Zr at the Ru(0001)/Si-terminated 3C-SiC(111) coincidence interface (one solute atom per 0.76 nm², matched at 4:3 surface cells, rotated by 30°, SiC strained by 1.4% and 1.4%) was studied in DFT (r2SCAN) (remark: not checked against measurements; an idealized interface, with no sites tried inside the SiC; a lower, rearranged form on a fracture surface isn't counted), where its ΔE_seg (free surface) for a solute moving from a bulk Ru substitutional site onto the Ru fracture surface, negative if bound equals -1.38 eV.
Within DFT (r2SCAN), Mg at the [1-210](20-21) STGB in hcp Ru (tilt axis [1-210], boundary plane (20-21)) (one solute atom per 0.72 nm²) (remark: not checked against measurements; the host has moments that may be an artifact) is found to have a free-surface segregation energy, ΔE_seg^FS, relative to substitutional solute in bulk Ru, for the lowest-energy site on either fracture surface (negative = segregation favored) of -2.00 eV.